Computed values

## HfTi2SiC4 in P3m1, No. 156
DFT-PBEsol results
bulk modulus: 172 GPa

## Ba3NiO4 in R-3c, No. 167, -1.2% uniaxial strain parallel to [11-20]
MACE-MPA-0+D3(BJ) (machine-learned potential) results
volume: 19 Å³ per atom

## AgCuHgSiTe4 in I-4, No. 82
r²SCAN+rVV10 results
formation energy: -0.1 eV per atom

## SrCd5O6 in C2/m, No. 12
M05 results
theoretical band gap: 2.5 eV

## Zr2CO in Pmma, No. 51
DFT-r2SCAN results
volume: 13 Å³ per atom

## VMoN2 in Amm2, No. 38
DFT-r2SCAN results
formation energy: -0.9 eV per atom

## Cs3TaS2Po2 in Fmm2, No. 42
DFT-PBEsol results
lowest optical phonon at the zone centre (negative if imaginary): 28.40 cm⁻¹
mean electronic relative permittivity: 4.418
long-wavelength refractive index (mean over directions): 2.102

## ScGaY2N4 in Cmmm, No. 65
DFT-r2SCAN results
formation energy: -1.4 eV per atom

## TaV2Ga in P4/mmm, No. 123
PET-OMAD-S (machine-learned potential) results
bulk modulus: 163 GPa

## IrAl in P3m1, No. 156, same cell size and shape as NiAl
DFT-r2SCAN results
resistivity times mean free path, ρλ (along c): 16.36 10⁻¹⁶ Ω m²

## PbFCl-type barium hydride chloride
DFT-r2SCAN results
highest zone-centre vibration of the computed cell: 894.8 cm⁻¹

## LaRh2Zn3 in P6/mmm, No. 191, -1% uniaxial strain parallel to [1-100]
DFT-HSE06 results
volume: 18 Å³ per atom